r2SCAN meta-GGA run on (103)-oriented ordered Cd0.5Zn0.5GeAs2 surface (I-4) finished: surface energy γ = 0.7 J/m2
r2SCAN meta-GGA run on (0001)-oriented SrHf3N4 surface (P63/mmc), another termination finished: surface energy γ = 1.8 J/m2
r2SCAN meta-GGA run on La3CuN3 (P4/mmm), (001) surface finished: surface energy γ = 1.0 J/m2
r2SCAN meta-GGA run on LaAlTeO6 (P-31c), (10-12) surface finished: surface energy γ = 1.1 J/m2
r2SCAN meta-GGA run on Y2Co17 (R-3m), (10-11) surface finished: surface energy γ = 2.0 J/m2
r2SCAN meta-GGA run on (10-10)-oriented CaCu5-type ThFe5 surface finished: surface energy γ = 1.9 J/m2
DFT (PBEsol) run on (110)-oriented TaGe surface (P213) finished: surface energy γ = 2.0 J/m2
r2SCAN meta-GGA run on (102)-oriented TaNb2O6 surface (P42/mnm) finished: surface energy γ = 1.2 J/m2
r2SCAN meta-GGA run on Mn9Ga7 (P4mm), (101) surface finished: surface energy γ = 1.2 J/m2
r2SCAN+rVV10 run on (130)-oriented ZnXe7I8F56 surface (C2/m) finished: surface energy γ = 0.2 J/m2
r2SCAN+rVV10 run on (201)-oriented AgBiTe surface (C2/m) (remark: perhaps lowered by a distortion) finished: surface energy γ = 0.4 J/m2
r2SCAN meta-GGA run on (001)-oriented LiCu8Al27As18Se18 surface (P-4m2) finished: surface energy γ = 0.5 J/m2
r2SCAN meta-GGA run on (01-12)-oriented TiTaN surface (P3m1) finished: surface energy γ = 2.9 J/m2
r2SCAN meta-GGA run on Mg4Ti5GeO16 (Cm), (001) surface (remark: may be polar) finished: surface energy γ = 1.1 J/m2
r2SCAN+rVV10 run on (10-14)-oriented ordered Hg0.5Cd0.5Te0.5Se0.5 surface (R3m) finished: surface energy γ = 0.3 J/m2
DFT (PBEsol) run on (100)-oriented Tb16FeP15 surface (Im-3m) finished: surface energy γ = 0.9 J/m2